1. clean (100)-oriented TiN surface, reaction [C8H17O3P]H* + MoCl5 → [C8H17O3P]MoCl4* + HCl at a full inhibitor layer of octylphosphonic acid (bound by OctPO3H2 → PC8H18O3* + ½ H2; 5.0 per nm²), less one molecule per cell,, 1.78 nm² surface unit cell, gas-phase pressure of 10 Pa: transition-state theory on rev-vdW-DF2//r2SCAN+rVV10 (remark: not checked against measurements; an unconfirmed saddle; each molecule is taken to wait as the bound ion; the adsorbed precursor is ionized, so this holds only at about one per cell; the separated products may be too high; with estimated vibrations) lg(r$_{net}$ / s⁻¹) per site, competing pathways excluded, T = 250 °C -8.0, lg(r$_{net}$ / s⁻¹) per site, competing pathways excluded, T = 400 °C -6.7, lg(r$_{net}$ / s⁻¹) per site, competing pathways excluded, T = 550 °C -5.9
2. Ru(0001) (clean surface), reaction CoCp2 → C10H9Co* + H* (by C-H scission; CoCp2 = bis(cyclopentadienyl)cobalt) at a full inhibitor layer of acetic acid (bound by AcOH → C2H3O2* + ½ H2; 7.6 per nm²), less one molecule per cell,, 1.57 nm² supercell: r2SCAN+rVV10 (remark: not checked against measurements) TS energy relative to separated reactants 1.52 eV, activation barrier from the adsorbed state 1.96 eV, shift of the transition-state energy by the inhibitor, inhibited less uninhibited surface, each at its best site 3.13 eV, energy change of reaction from isolated reactants to adsorbed products 1.38 eV
3. amorphous SiO2 with 4.1 OH per nm², (cyclopentadienyl)tris(dimethylamido)hafnium adsorbed on a full inhibitor layer of octylphosphonic acid (bound by OctPO3H2 + OH* → PC8H18O3* + H2O; 4.1 per nm²), less one molecule per cell,, 1.45 nm² cell, gas at 10 Pa: transition-state theory on ωB97M-V//r2SCAN+rVV10 (remark: not checked against measurements; one patch of a glass that a learned potential made; the reference layer relaxed to a lower form; the slab has a lower form; with estimated vibrations) log10 of the equilibrium site occupancy (fraction of sites) by the intact molecule at 250 °C, neglecting reactions -6.4
4. amorphous HfO$_{2}$ surface bearing 6.7 OH groups per nm², reaction O-H* + LaCp3 → O-La(C5H5)2* + CpH (LaCp3 = tris(cyclopentadienyl)lanthanum) at a full inhibitor layer of butanethiol (bound by BuSH + OH* → C4H9S* + H2O; 3.3 per nm²), less one molecule per cell,, 1.19 nm² supercell: ωB97M-V//r2SCAN+rVV10 (remark: not checked against measurements; one patch of a glass that a learned potential made) TS energy relative to separated reactants -0.66 eV, activation barrier from the adsorbed state 0.99 eV, shift of the transition-state energy by the inhibitor, inhibited less uninhibited surface, each at its best site 0.46 eV, energy change of reaction from isolated reactants to adsorbed products -1.21 eV, overall reaction energy, separated reactants to separated products -0.25 eV